DFT results

SrAgPd2Ga (space group I-4m2) by r²SCAN → resistivity at 300 K 28.7 μΩ cm